cubic SiTe2 (space group No. 199), H interstitial (H_i) by the study of a defect in HSE06 (with r2SCAN+rVV10's lattice and size correction) -> defect's donor level by HSE06, below the conduction-band bottom 1.16 eV, defect's acceptor level by HSE06, above the valence-band top 1.00 eV, defect's deepest level by HSE06, from the nearer band edge 1.00 eV, formation energy of interstitial H⁺ at the valence-band top, from H2 gas, by HSE06 0.83 eV
B3 BeTe, H interstitial (H_i) by the study of a defect in HSE06 (with r2SCAN+rVV10's lattice and size correction) -> defect's donor level by HSE06, below the conduction-band bottom 1.78 eV, defect's acceptor level by HSE06, above the valence-band top 0.88 eV, defect's deepest level by HSE06, from the nearer band edge 0.88 eV, formation energy of interstitial H⁺ at the valence-band top, from H2 gas, by HSE06 1.55 eV
tetragonal AgCu3I4 (space group No. 121), H interstitial (H_i) by the study of a defect in HSE06 (with r2SCAN's lattice and size correction) -> defect's donor level by HSE06, below the conduction-band bottom 2.07 eV, defect's acceptor level by HSE06, above the valence-band top 0.79 eV, defect's deepest level by HSE06, from the nearer band edge 0.79 eV, formation energy of interstitial H⁺ at the valence-band top, from H2 gas, by HSE06 1.74 eV
tetragonal Cu2BeGeS4 (space group No. 121), H interstitial (H_i) by the study of a defect in HSE06 (in r2SCAN's lattice) -> defect's donor level by HSE06, below the conduction-band bottom 0.70 eV, defect's acceptor level by HSE06, above the valence-band top 0.93 eV, defect's deepest level by HSE06, from the nearer band edge 0.70 eV, formation energy of interstitial H⁺ at the valence-band top, from H2 gas, by HSE06 1.18 eV